Simulation summary

The Fe_La defect in hexagonal La2O3 (space group No. 164) (charge 0, spin 5/2, about C3v symmetry, nucleus: O with 1 Fe at 1.90 Å and 3 La at 2.51 to 2.59 Å, 1.9 Å from the atom with the most spin, mean of 3 alike) was studied in r²SCAN on HSE06 geometries, where its quadrupole coupling eQVzz/h of ¹⁷O equals -1.66 MHz and its net spin on the atom (in its Voronoi cell) equals 0.213 electrons.
Within rev-vdW-DF2, the band of the bend of OH bonded to Si (the lower in wavenumber of 2 such; one mode per cell) at the reacting site before the step O-Ru(EtCp)* + N2H4 → O-Ru(NHNH2)* + EtCpH (earlier: Ru(EtCp)(dmpd) binds at O-H and loses dmpd as Hdmpd; dmpd = 2,4-dimethylpentadienyl) on hydroxylated (101) face of α-cristobalite SiO2 with 4.9 OH nm⁻² present as single silanols (1.6 nm² cell) (remark: such values missed their lab check in r2SCAN+rVV10) is found to have a harmonic wavenumber of 985 cm-1.
F-doped GaN (P63mc, 1.39% of N sites substituted, 6.1×10²⁰ cm⁻³) (periodic array of neutral dopants, at the undoped r2SCAN lattice, site symmetry m, no spin-orbit coupling) was studied in TASK on r²SCAN geometries (remark: not checked against measurements; another form is close in energy, and other methods may prefer it), where its shift of the valence band edge on doping (aligned at the host's cores) equals -0.042 eV, its spectral weight kept by the valence band edge equals 95 %, its share of the valence band edge on F equals 0.1 %, its shift of the conduction band edge on doping (aligned at the host's cores) equals 0.152 eV, its spectral weight kept by the conduction band edge equals 86 % and its share of the conduction band edge on F equals 0.5 %.
The O atom (of those within 4 Å) whose 1s level changes most at an O vacancy (charge +2) in amorphous In-Ga-Zn oxide (In:Ga:Zn = 5:1:6) was studied in LAK ΔSCF on r²SCAN geometries (remark: not checked against measurements; a learned potential made the glass; without the cell's charged background, about 0.2 eV higher per unit of positive charge; some sites aren't minima in HSE06; some sites include a lasting rearrangement of the glass), where its core-level O 1s binding-energy shift (relative to its element's mean in the defect-free film, mean over the 5 sites where it's bonded to 1 In and 3 Zn) equals 0.61 eV.
The Au_Si–Fe_i pair in diamond cubic Si (charge +1, spin 1, about Cs symmetry, nucleus: Si with 4 Si at 2.34 to 2.36 Å, 5.93 Å from the atom with the most spin) was studied in r²SCAN on HSE06 geometries (remark: may be spin-contaminated; the isotropic part lacks core polarization), where its isotropic ²⁹Si hyperfine coupling a equals 7.91 MHz and its axial ²⁹Si hyperfine coupling b (A∥ = a + 2b) equals 2.01 MHz.
a bilayer of GaSe-type Ga2SSe (Se-Ga-Ga-S from the bottom) on ZrS2 midway between AbC AccA and AbC BaaB stacking (sites lettered from the bottom, anions in capitals, strained to a common lattice) was studied in optB86b-vdW (remark: not checked against measurements; sensitive to the choice of valence shells), where its energy relative to AbC AccA stacking equals 20.19 meV per unit cell and its interlayer spacing between the facing atomic planes equals 3.192 Å.
Ca on Al's site next to Ge on Al's site in α-Al2O3 (space group R-3c) (charge +2, spin 1, about C1 symmetry, nucleus: O with 4 Al at 1.88 to 2.15 Å and 1 O at 2.13 Å, 7.14 Å from the atom with the most spin) was studied in r²SCAN on HSE06 geometries (remark: in a test radical the isotropic part was over 25% off the all-electron value), where its isotropic ¹⁷O hyperfine coupling a equals -38.2 MHz and its axial ¹⁷O hyperfine coupling b (A∥ = a + 2b) equals -36.3 MHz.
The B_Sb defect in ordered AlSb0.75As0.25 (space group No. 215) (an ordered alloy) was studied in r²SCAN+rVV10, where its Bader charge of the B atom (defect charge -1) equals -2.67 e and its Bader charge of the B atom (defect charge -2) equals -2.93 e.